Computed values

[HLE17] orthorhombic K5H4Br (Immm) (remark: doubtful): mean electron effective mass = 0.75 m_e
[GAM] rhombohedral BaSr2Y4O9 (R3): mean electron effective mass = 0.46 m_e
[r2SCAN+rVV10+SOC] cubic MgSiF6 (Fm-3m): mean electron effective mass = 0.58 m_e
[GGA-PBEsol] Li2PbGeTe2SSe (Cm): mean electron effective mass = 0.33 m_e
[BEEF-vdW] monoclinic RbLiMg3O4 (Cm): mean electron effective mass = 0.38 m_e
[HSE] TlIn4IBr4 (Imm2) (remark: doubtful): mean electron effective mass = 0.30 m_e
[SCAN+rVV10] LuSi2NbO8 (I-4) (remark: doubtful): mean electron effective mass = 5.54 m_e
[GGA-PBEsol] rhombohedral Na4BaAs2 (R-3m): mean electron effective mass = 0.08 m_e
[GGA-PBEsol] cubic NbRhSi (F-43m): mean electron effective mass = 0.17 m_e
[WC] monoclinic RbK2TlBr4 (P2/m): mean electron effective mass = 0.57 m_e
[HISS] monoclinic CsKPdI2Cl2 (P2/m): mean electron effective mass = 0.60 m_e
[GGA-PBEsol] rhombohedral Ca3LaY3O9 (R3): mean electron effective mass = 0.50 m_e
[GLLB-SC] SnC2N4 (Pn-3m): mean electron effective mass = 1.19 m_e
[rVV10] Ge4F4I3Br (Cm): mean electron effective mass = 0.51 m_e
[GGA-PBEsol] tetragonal Ag2GaBO4 (I-4): mean electron effective mass = 0.27 m_e
[GGA-PBEsol] tetragonal RbPN2 (I4/mcm): mean electron effective mass = 0.40 m_e